Computed values

We ran r²SCAN+rVV10 on adsorbed SiH2Cl2 on a bare monoclinic WO3 (001) surface (coverage 0.92 per nm², reacted: split into SiHCl2 (on O) and OH (with O from the surface, unbound), 1 Si-H bond opened) (remark: not checked against measurements; other products may be lower) and found that its reactive adsorption energy from the gas (negative if exothermic) is -1.85 eV.
We ran DD-PBE0 on HSE06 geometries on Mg on Si's site next to interstitial K in alpha-quartz SiO2 [P3221] (charge 0, spin 1/2, about C1 symmetry, nucleus: O with 1 Si at 1.61 Å, 1 Mg at 2.03 Å and 1 K at 2.43 Å, 2.37 Å from the atom with the most spin) (remark: HSE06, which gave the structure, may spread the hole too far) and found that its isotropic ¹⁷O hyperfine coupling a is -86.7 MHz, its axial ¹⁷O hyperfine coupling b (A∥ = a + 2b) is -47.1 MHz, its quadrupole coupling eQVzz/h of ¹⁷O is -5.47 MHz and its net spin on the atom (in its Voronoi cell) is 0.284 electrons.
When a C atom (bonded to H and 2 C; one of 3 alike) of intact adsorbed pyridine on bare hexagonal La2O3(0001) (coverage 0.83 per nm²) is calculated with HSE06 ΔSCF on r²SCAN+rVV10 geometries (remark: not checked against measurements; a little less sure, as it converged slowly), the core-level C 1s binding-energy shift (relative to C bonded to H and 2 C in gaseous pyridine, a mean over 3 such atoms) is -0.39 eV.
When an O atom (bonded to 1 In and 3 Zn; 3.27 Å from the defect) at an O vacancy (charge +2; the missing O was bonded to 2 In and 2 Zn; nearest metals In at 2.4 Å, Zn at 2.5 Å, Zn at 2.7 Å, In at 2.8 Å and Zn at 2.9 Å) in amorphous In-Zn oxide (In:Zn = 1:2) is calculated with r2SCAN (remark: such values missed their lab check; a learned potential made the glass; includes a lasting rearrangement of the glass), the quadrupole coupling C_Q of ¹⁷O is 2.32 MHz and the field-gradient asymmetry η is 0.32.
We ran r²SCAN+rVV10 on the reaction O-H* + ZnMe2 → O-ZnMe* + CH4 (first ligand exchange) on hydroxylated monoclinic HfO2(-111), with 2.3 terminal OH and 2.3 bridging OH per nm² (1.31 nm² cell) (remark: the reference surface relaxed to a lower form) and found that its zero-point correction to the activation barrier (from the adsorbed state) is -0.13 eV, its zero-point correction to the transition-state energy (relative to the separated reactants) is -0.07 eV and its zero-point correction to the reaction energy (from the separated reactants to the separated products) is 0.01 eV.
We ran r²SCAN+rVV10 on polar orthorhombic (Pca21) HfO2 with Al on 6.25% of the cation sites and Ta on 6.25% of the cation sites (clamped to the polar phase's (001) plane at 0% biaxial strain, in its own lowest orientation, one quasi-random Hf28Al2Ta2O64 cell) and found that its effective coordination number of Al is 5.7, its mean bond length of Al is 1.960 Å, its effective coordination number of Hf is 6.6, its mean bond length of Hf is 2.124 Å, its effective coordination number of Ta is 6.6 and its mean bond length of Ta is 2.037 Å.
When Sc at the Ga position next to a vacancy on the Ga sublattice in hexagonal gallium(III) nitride (charge -3, atom: Ga with 4 N at 1.84 to 2.00 Å, 3.1 Å from the defect) is calculated with PBEsol ΔSCF on r²SCAN geometries (remark: such values missed their lab check, which had only other elements), the core-level Ga 2p binding-energy shift (relative to the perfect crystal) is -1.35 eV.
When aqueous-phase H3PO4-mediated hydrolysis of the Si–N linkage in hydrogen-rich nitride or polysilazane modeled as the SiH2(NH2)-NHSiH3 cluster (3 further explicit waters, etchant at 1 mol/L, an alternative to the lowest path found, associative path) is calculated with ωB97M-V/C-PCM//B3LYP-D4 (remark: this method missed its lab check; rough, as a constrained structure stands in for a saddle; ωB97M-V's Si-N barriers are far below those from measured etch rates), the Gibbs energy barrier at 25 °C (largest rise from the reactants or any minimum reached first) is 31.1 kJ/mol.
We ran r²SCAN + a Boltzmann size-effect model on Ca1 In4 Ni1 [Cmcm, No. 63] ((011) top surface, current along [100], single crystal with fully diffuse surfaces) (remark: not checked against measurements; its bulk resistivity comes from a calculation that missed its lab check) and found that its square-wire resistivity at 295 K (5 nm wide) is 31.7 μΩ cm, its square-wire resistivity at 295 K (10 nm wide) is 20.5 μΩ cm and its square-wire resistivity at 295 K (20 nm wide) is 14.9 μΩ cm.
We ran harmonic transition-state theory on rev-vdW-DF2 on HCHO* dissociation to HCO* + H* on CH3/Ru(0001) with 5.9 CH3 species/nm² (1.02 nm² cell) (remark: this method missed its lab check on clean surfaces' barriers; an adsorbed state may be short-lived) and found that its log10 of the backward rate constant in s⁻¹ (300 °C, per site at unit coverages) is 6.7.
We ran r²SCAN-D4/SMD//B3LYP-D4 with no outer waters on the aqueous equilibrium [TiO(C3H2O4)(OH)2]²⁻ + C3H4O4 ⇌ [Ti(C3H2O4)2(OH)2]²⁻ + H2O (ligand, in any protonation state: malonate) (remark: not checked against measurements, and ωB97M-V/SMD's mean absolute error on binding constants is 9.3 log units) and found that its log10 of the equilibrium constant at 25 °C is 14.8.
We ran DLPNO-CCSD(T)/CBS//B3LYP-D4 plus ωB97M-V/SMD solvation on the Si–Si bond of the Si cluster SiH(OH)2–SiH3 oxidized by aqueous H2O2 in the presence of F⁻ (3 further explicit waters, etchant at 1 mol/L, its parts already together, multistep oxidation) (remark: this method missed its lab check; the change with temperature is unreliable) and found that its log10 of the Eyring rate per bond in s⁻¹ (80 °C, 1 mol/L of preassociated etchant) is 2.7.
We ran r²SCAN+rVV10 on vacancy-compensated Gd-doped Pca2₁ Hf0.25Zr0.75O2, Gd on 6.25% of cation sites and vacancies on 1.56% of O sites (stress-free, one quasi-random Zr23Hf7Gd2O63 cell, uniform polarization reversal through the tetragonal structure) (remark: not checked against measurements) and found that its switching barrier is 39.5 meV per formula unit, its energy of the reversed state relative to the start, with the dopants left in place is 20.2 meV per formula unit and its spontaneous polarization (half the charge switched along c) is 48.3 μC/cm².
When a Zn atom (bonded to 4 O; 3.82 Å from the defect) at interstitial H (charge -1; as a hydroxyl; nearest metals Ga at 2.3 Å, Zn at 2.5 Å, Zn at 3.0 Å, In at 3.2 Å and Zn at 3.4 Å) in amorphous oxide with a metal composition of In:Ga:Zn = 1:3:2 is calculated with HSE06 on r²SCAN geometries (remark: such values missed their lab check; a learned potential made the glass; metals trap two of the electrons, and in HSE06 such forms are almost never as stable as charge +1), the quadrupole coupling C_Q of ⁶⁷Zn is -18.1 MHz.
When CH3CH2OH* dissociation to CH3CHOH* + H* on N(CH3)2/Mo(110) with 4.5 N(CH3)2 species/nm² (1.12 nm² cell) is calculated with harmonic transition-state theory on r²SCAN+rVV10//rev-vdW-DF2 (remark: the same calculation in rev-vdW-DF2 missed its lab check on clean surfaces' barriers; the layer rearranges into a higher form than its reference, and a lower one may exist), the log10 of the forward rate constant in s⁻¹ (200 °C) is 5.3, the log10 of the forward rate constant in s⁻¹ (300 °C) is 6.3, the log10 of the forward rate constant in s⁻¹ (400 °C) is 7.1, the log10 of the backward rate constant in s⁻¹ (300 °C, per site at unit coverages) is 3.7 and the log10 of the reaction probability per collision from the gas (300 °C, if the layer doesn't block it) is -6.6.
We ran LDA on a bilayer of α-In2Se3-type In2S3 (fourfold side up) on α-In2Se3-type In2S3 (fourfold side down) midway between AbBcA BaCcB and AbBcA CbAaC stacking (under a vertical pressure of 4 GPa, sites lettered from the bottom, anions in capitals) (remark: not checked against measurements; a layer's own planes slip at some shifts, so it may keep its form only by symmetry) and found that its energy (enthalpy) relative to AbBcA BaCcB stacking is 65.17 meV per unit cell and its interlayer spacing between the facing atomic planes is 2.499 Å.
When a shorted capacitor of wurtzite Zn0.67Mg0.33O (0001) between W(110) electrodes (8 cation planes thick, ordered alloy with zigzag chains of the rarer cation, bcc W strained to fit the film, single domain) is calculated with RPBE on r²SCAN+rVV10 geometries (remark: the same calculation in r2SCAN+rVV10 missed its lab check; the electrode is strained by up to 5.7%; an interface reacted; carriers spilled into the film in r2SCAN+rVV10, so barriers and fields reflect a pinned band edge, not the interface; includes any change in the interface's bonding), the change in the electron barrier on polarization switching (pointing away from the electrode minus toward it) is -0.64 eV.
When the aqueous cleavage of the Si-O bond of Si(OH)3-OGe(OH)3 (a cluster model of SiGe's oxide) by HF with HCl (3 further explicit waters, etchant at 1 mol/L, its parts already together, associative path) is calculated with B3LYP-D4/C-PCM (remark: this method missed its lab check), the Gibbs energy rise at 25 °C (between the two points that set ωB97M-V's barrier) is 50.5 kJ/mol.
We ran PBEsol on HSE06 geometries on Co at the Ti position in rutile titania (charge -1, spin 2, about D2h symmetry, nucleus: Ti with 6 O at 1.94 to 1.99 Å, 3.55 Å from the atom with the most spin, mean of 4 alike) (remark: the ground state is unsure) and found that its net spin on the atom (in its Voronoi cell) is 0.019 electrons.
When gaseous CH3Br (name: bromomethane) is calculated with binary-encounter-Bethe (BEB) theory on G0W0 levels//ωB97X-D3(BJ) (remark: not checked against measurements), the electron-impact ionization rate coefficient (Maxwellian electrons, kT = 2 eV) is 2.2e-16 m³/s, the electron-impact ionization rate coefficient (Maxwellian electrons, kT = 3 eV) is 1.8e-15 m³/s, the electron-impact ionization rate coefficient (Maxwellian electrons, kT = 5 eV) is 1.2e-14 m³/s and the electron-impact ionization rate coefficient (Maxwellian electrons, kT = 10 eV) is 5.7e-14 m³/s.
We ran HSE06 on Be at the Ga position in monoclinic gallia (charge 0, spin 1/2, on the Ga site with 4 O at a mean 1.84 Å, about Cs symmetry, nucleus: Ga with 4 O at 1.82 to 1.86 Å, 3.24 Å from the atom with the most spin) and found that its quadrupole coupling eQVzz/h of ⁶⁹Ga is -16.1 MHz, its field-gradient asymmetry η is 0.61 and its net spin on the atom (in its Voronoi cell) is -0.001 electrons.
When Te on Ag's site at the coherent twin boundary on (111) in Ag [Fm-3m] is calculated with r²SCAN (VASP), the relaxation volume (far from the fault) is 6.5 Å³.
We ran r2SCAN on a substitutional B dopant next to a substitutional Sn dopant in C (carbon) [Fd-3m, No. 227] (in its lowest form at each charge) and found that its relaxation volume (charge 0) is 17.8 Å³, its slope of the formation energy with tensile biaxial strain in the (001) plane (charge 0) is -897 meV/%, its slope of the formation energy with tensile strain under uniaxial stress along [110] (charge 0, minimum over orientations) is -486 meV/% and its slope of the formation energy with tensile strain under uniaxial stress along [110] (charge 0, maximum over orientations) is -399 meV/%.
We ran harmonic transition-state theory on rev-vdW-DF2 on the reaction HCl* → Cl* + H* on Ru/Si-terminated CsCl-type RuSi(110) precovered with 8.2 Cl per nm² (0.97 nm² cell) (remark: this method missed its lab check on clean surfaces' barriers; the surface itself rearranges; the layer rearranges into a higher form than its reference, and a lower one may exist; the layer rearranges into a lower form than its reference; the layer has a lower arrangement that the search missed; the search may have missed a lower arrangement of the layer) and found that its log10 of the backward rate constant in s⁻¹ (300 °C, per site at unit coverages) is 10.9.
We ran HSE06 + one-dimensional multiphonon theory on vanadium (V, which isn't a vacancy) on B's site in BN [F-43m] (net spin 1 μB at charge +1 and 2 μB at charge 0) (remark: from an extrapolated curve; other routes probably dominate; depends on where the coupling is taken; such values missed their lab check badly, and real capture can be far faster) and found that its direct multiphonon capture cross-section at 300 K (hole capture at charge 0) is 1.3e-23 cm², its direct multiphonon capture cross-section at 150 K (hole capture at charge 0) is 1.7e-23 cm², its direct multiphonon capture cross-section at 450 K (hole capture at charge 0) is 1.4e-23 cm², its direct multiphonon capture coefficient at 300 K (hole capture at charge 0) is 1.5e-16 cm³/s and its activation energy of the capture cross-section near 300 K (hole capture at charge 0) is 0.00 eV.
We ran ωB97M-V//r²SCAN+rVV10 on the etch reaction ZnCl2(s) + 2 Htfac(g) → Zn(tfac)2(g) + 2 HCl(g) (tfac = trifluoroacetylacetonate) of bulk crystalline ZnCl2 [Pna21] (remark: only r2SCAN+rVV10 has a lab check's verdict) and found that its overall reaction energy per atom removed is 1.69 eV.
We ran LAK on r²SCAN geometries on an O atom (bonded to 2 In, 1 Ga and 1 Zn; 3.86 Å from the defect) at interstitial H (charge +1; as a hydroxyl; nearest metals Ga at 2.4 Å, Ga at 2.6 Å, Ga at 2.6 Å, In at 2.6 Å and In at 2.9 Å) in amorphous oxide with a metal composition of In:Ga:Zn = 3:2:1 (remark: such values missed their lab check; a learned potential made the glass; the sign means little, as η is near 1) and found that its quadrupole coupling C_Q of ¹⁷O is 2.30 MHz.
We ran optB88-vdW//rev-vdW-DF2 on HfF4 adsorbed on the Hf/N termination of HfN(100) (remark: the same calculation in rev-vdW-DF2 missed its lab check on binding energies) and found that its harmonic free energy of adsorption at 10 Pa (200 °C) is -2.13 eV, its harmonic free energy of adsorption at 10 Pa (300 °C) is -1.87 eV and its harmonic free energy of adsorption at 10 Pa (400 °C) is -1.60 eV.
When the reaction ScCp3* → ScCp2* + (Cp)* on Al/Sc-terminated Al3Sc(111) precovered with 2.5 (Cp) per nm² (2.03 nm² cell) is calculated with RPBE//rev-vdW-DF2 (remark: any barrier to entering the layer is left out; only an estimate, as no saddle converged), the energy of the transition state relative to the gas-phase reactant is 1.65 eV.
We ran r²SCAN+rVV10 on the ZrN/ZnO/ZrN stack in short circuit ((0001)-oriented wurtzite film, Zr-terminated (111) electrodes) (8 cation planes thick, rock-salt ZrN strained to fit the film, single domain, planes counted from the interface that the polarization points away from) (remark: not checked against measurements; an interface reacted) and found that its mean cation Bader charge in cation plane 7 is 0.92 e and its mean cation Bader charge in cation plane 8 is 0.30 e.
When non-polar orthorhombic (Pbcn) HfO2 with Sr on 6.25% of the cation sites and W on 6.25% of the cation sites (stress-free, one quasi-random Hf28Sr2W2O64 cell) is calculated with PBEsol (remark: not checked against measurements), the shortest edge of the pseudocubic cell is 4.978 Å, the middle edge of the pseudocubic cell is 5.162 Å and the longest edge of the pseudocubic cell is 5.631 Å.
When atomic Cu adsorbed on Al-terminated θ-CuAl2(001) precovered with 6.2 C2H5 per nm² (1.46 nm² cell) is calculated with rev-vdW-DF2 (remark: this method missed its lab check on clean surfaces; the surface itself rearranges; the layer rearranges into a lower form than its reference; an adsorbed atom has sunk below the surface), the formation energy (against Cu(s)) is -0.07 eV and the change in adsorption energy from the clean surface (positive if weaker) is -0.47 eV.